Simulation summary

Crystal; Space group; System; Functional; Remark; Result
ordered Si₃.₅Ge₀.₅C₃; R3m; at p = 1 GPa; r²SCAN-L; doubtful: the cell's symmetry or starting geometry may have kept it from a lower structure; DOS within ~0.4 eV of EF 0.121 states/eV per atom
LaFe2Ge; P63/mmc; -; hybrid DFT (HSE06); doubtful: the cell isn't fully relaxed; cell volume per atom 21 A^3/atom
ordered RbMg₀.₅Cd₀.₅F₃; Fm-3m; -; PBEsol+D3; -; cell volume per atom 15 A^3/atom
F6 H1 Pd1; C2/m; -0.75% biaxial strain parallel to (001); r²SCAN+D3(BJ); -; "strain energy 0.690 meV/atom; mean in-plane normal stress in the tension-positive convention -0.359 GPa"